Calculations on a recoiling Sb atom in Sb2Te3 (tetradymite structure, site with 6 Te neighbours, 140 atoms, T = 0 K, r2SCAN+rVV10 lattice, knock-on along [-0.07 1 -0.93 -0.04] at 44° to the closest bond direction, path passing 2.0 Å from the Sb atom 3.8 Å ahead, one run, E_PKA = 9.95 eV) with r²SCAN molecular dynamics (remark: may depend on what counts as a vacant site) yield a number of Sb lattice sites left unoccupied of 1 and a number of Te lattice sites left unoccupied of 0.00.